Ti(0001)/rutile-type ZnF2(100) interface by r2SCAN+rVV10 (remark: the interface didn't stay intact; this method failed its lab check) -> work of separation 3.27 J m-2, work of adhesion (lesser of the work of separation and twice the metal surface energy) 3.27 J m-2, equilibrium wetting angle θ_eq 69 °
ZrO2–crystalline Tc interface, with 4.5 interfacial O atoms per nm² by r2SCAN with HSE06 band edges (remark: a learned potential made the glass; doubtful) -> hole Schottky barrier 3.522 eV
VGe2/GaN(0001) metal-semiconductor junction by r2SCAN with HSE06 band edges (remark: this method failed its lab check) -> electron Schottky barrier 1.15 eV, hole Schottky barrier 2.00 eV
Sn(101)/ML HfSe2 contact by r2SCAN+rVV10 -> W_ad (unrelaxed) 0.389 J m-2, out-of-plane spacing between the 2D layer and the electrode 3.093 Å, contact work function 4.169 eV, change in E_vac after adding the 2D layer 0.759 eV
MgF2(110)/AlInAs2(100) [zincblende (110)] stack by r2SCAN+rVV10 -> work of separation 0.43 J m-2, shortest interatomic distance across the interface 1.83 Å, interface dipole 0.24 eV
interface of AlxGa1−xN (x = 0.375) with AlxGa1−xN (x = 0.125) grown on AlN(0001) by HSE06 + spin-orbit coupling (remark: this method failed a lab check: barrier for holes) -> E_v(Al0.375Ga0.625N) - E_v(Al0.125Ga0.875N) -0.241 eV
R-3m TlSbTe2(01-12) on R-3m RbHoS2(10-14) by r2SCAN+rVV10 -> work of separation 0.37 J m-2, shortest interatomic distance across the interface 2.93 Å, interface dipole 0.55 eV
As2Te3(001)/AlP(100) stack by r2SCAN+rVV10 -> work of separation 1.12 J m-2, shortest interatomic distance across the interface 2.37 Å, interface dipole -0.18 eV